Computed values

(0001)-oriented β-Si₃N₄ with surface concentrations of 6.0 × 10¹⁴ NH₂/cm² and 6.0 × 10¹⁴ NH/cm², surface N atom (bonded to 2 H and Si, and to Si of the adsorbate; donating 2 H bonds to N; 0.1 Å below the adsorbate-free surface's top heavy atom) beside intact adsorbed Si2Cl6, adsorption density 0.67 nm⁻² | PBEsol ΔSCF on r²SCAN+rVV10 geometries (remark: its lab check passed, but had no case like this) | N 1s core ionization energy (relative to the vacuum level of the surface with no adsorbate, calibrated using one experimental peak): 403.17 eV | N 1s relative binding energy (substrate line set to zero): 2.62 eV